Calculated properties

We ran RPBE on intergranular C in bcc W (Σ19 (116)[1-10] symmetric tilt boundary) (1.62 solute atoms per nm²) (remark: the same calculation in r2SCAN missed its lab check) and found that its segregation energy from its most stable site in bulk W (negative if bound) (most stable site) is -2.54 eV.